DFT results

At the r²SCAN level, La2CoSn (R3m) shows an a-axis lattice constant of 4.618 angstrom, a lattice constant c of 16.58 angstrom, a crystal density of 7.407 g/cc, an average nearest-neighbor distance of 2.894 angstrom, a min. La–1NN distance of 3.054 angstrom and a largest La–ligand distance in the first coordination shell of 3.746 angstrom.